Computed values

[LAK] ordered Ga0.2Al0.8P in #82, on the lattice of GaAl4As5: calculated VBM–CBM gap = 2.52 eV